## Ga at the Al(111)/TiN(111) coincidence interface with Ti-terminated TiN, area per solute 0.90 nm², supercell with 13:12 surface cells, rotation angle 16.1°, in-plane strains in TiN of -1.7% and -1.7%
r²SCAN results
remark: not checked against measurements; an idealized interface, with no sites tried inside the TiN
energy change on moving the solute from a substitutional site in bulk Al to the most stable segregation site: -0.31 eV